First-principles data

O_i in bcc Mo at the asymmetric Σ75 GB (3 4̄ 0)/(2 1̄1 10), 52.2°, site ranked 119 of 142 by stability with a machine-learned interatomic potential (1 = most stable), 0.67 solute atoms/nm² by RPBE (remark: not checked against measurements) => ΔE_seg (reference: solute at its most stable site in bulk Mo, negative = favourable) -0.83 eV